[mTASK] Ba₈Au₂P (space group C2/m), (100) surface plane, 19.9 Å film: density of states within about 0.2 eV of the Fermi level = 0.655 states/eV per atom
[HISS] delafossite PdCoO₂, Pt_Pd, 14.3% Pt: density of states within about 0.4 eV of the Fermi level = 0.071 states/eV per atom
[HSE] InGa₃Sb₄ (space group P3m1), Cd_In, 1 in 4: calculated gap between filled and empty levels = 0.000 eV
[GGA-PBEsol] RbLiWO₄ (space group I4̄), (100) surface plane, 8.6 Å film: electron affinity = 2.62 eV
[HSE] Pt₂Ag (space group P2₁/m): density of states within about 0.4 eV of the Fermi level = 0.661 states/eV per atom
[MACE-MPA-0 (machine-learned potential)] In₃Ga₅P₈ (space group Amm2), V_P⁰ (site 2 of 5), 32-atom cell, from the pure elements: defect formation energy = 1.97 eV
[r²SCAN] Sc₄RuCo (space group I422), Sc_Co⁰, 24-atom cell, from the pure elements: defect formation energy = 1.59 eV
[r²SCAN] ZrPd2Ag (space group P4/mmm), (110) surface, 4.8 Å film: density of states within about 0.2 eV of the Fermi level = 0.383 states/eV per atom
[r²SCAN] YIr4Ge6 (space group I-42m), (001) surface, 8.9 Å film: work function = 4.89 eV
[GGA-PBEsol] Ba₂IrZn₆ (space group P3̄m1): energy of formation = -0.14 eV per atom
[AM05] Pd₁₂CuSb₃ (space group P4/mmm): density of states within about 0.4 eV of the Fermi level = 0.541 states/eV per atom
[LDA] U₂N₃ (space group P3̄m1), (101̄1) surface plane, 8.3 Å film: net moment = 0.54 μB per atom
[GGA-PBEsol] SrCaNCl (space group R3m): volume = 20.3 Å³ per atom
[GAM] CrPt₉Cu₂ (space group P4/mmm), V_Pt⁰ (site 3 of 4), 48-atom cell: density of states within about 0.4 eV of the Fermi level = 1.033 states/eV per atom, spin polarisation near the Fermi level = 19.68 %, net spin moment of the cell = 12.99 μB, largest spin moment on one atom = 2.946 μB
[LDA+U] CoFCl (space group P2₁/m): largest spin moment on one atom = 2.509 μB
[rev-vdW-DF2] SrRh₂Sn₂ (space group I4/mmm), (100) surface plane, 4.4 Å film (remark: doubtful): density of states within about 0.2 eV of the Fermi level = 0.760 states/eV per atom
[LDA] AgZn₂GaSe₄ (space group Pm), Sn_Ga, 1 in 4 (remark: doubtful: the moment doesn't fit the electron count, so bands are partly filled on this k-mesh): net spin moment of the cell = 0.864 μB, largest spin moment on one atom = 0.164 μB
[r²SCAN] HfTiGa4Al6 (space group I-42m): energy of formation = -0.23 eV per atom
[r²SCAN] Ba₂SrAg (space group Pnma), (010) surface plane, 11.1 Å film: mean distance to the nearest neighbour = 3.350 Å, distance between the film's outermost nuclei = 9.494 Å, shortest distance between two atoms = 3.332 Å
[r²SCAN] ZrTaN₃ (space group Pnma), (100) surface plane, 8.6 Å film: ionization potential = 5.63 eV
[optB88-vdW] ScRh₆P₄ (space group P6̄), Ag_Rh (11-fold site), 1 in 18: density of states within about 0.4 eV of the Fermi level = 0.449 states/eV per atom
[GGA-PBEsol] Zr₂S₃ (space group C2/m), (010) surface plane, 5.4 Å film: work function = 4.45 eV
[r²SCAN] VRh2 (space group Pnma), (010) surface, 8.1 Å film: density of states within about 0.2 eV of the Fermi level = 0.882 states/eV per atom
[SCAN] VWBC (space group Pm): density of states within about 0.4 eV of the Fermi level = 0.460 states/eV per atom
[r²SCAN] HfN (space group P6₃/mmc), Cl_N, 1 in 16: density of states within about 0.4 eV of the Fermi level = 0.221 states/eV per atom
[HSE] Ni₁₂Sn₃Bi (space group P4/mmm): density of states within about 0.4 eV of the Fermi level = 0.293 states/eV per atom
[GGA-PBEsol] Ti₂CoAl (space group R3m), (112̄0) surface plane, 7.1 Å film: net moment = 0.06 μB per atom
[r²SCAN] Cs2LaAgI6, (10-10) film, about 7 Å thick, with Br for the outermost I: ionization potential = 5.36 eV
[GGA-PBEsol] CuWO₄ (space group P2₁/c), (001) surface plane, 7.9 Å film (remark: not the ground state; doubtful: two programs disagree under PBEsol): density of states within about 0.2 eV of the Fermi level = 0.114 states/eV per atom
[DD-r²SCANH] SrHgGeSe4 (space group Ama2), P substituting for Se (site 1 of 3), 1 in 16: net spin moment of the cell = 1 μB, largest spin moment on one atom = 0.340 μB
[r²SCAN+D3(BJ)] Nb₂Sn₂S₇Se (space group P3m1), S_Sn⁰ (site 2 of 2), 36-atom cell, from the pure elements: defect formation energy = 2.98 eV
[r²SCAN] Y₅Ir₂Pb (space group Fmmm), V_Y⁰ (site 2 of 3), 32-atom cell, from the pure elements: defect formation energy = 2.40 eV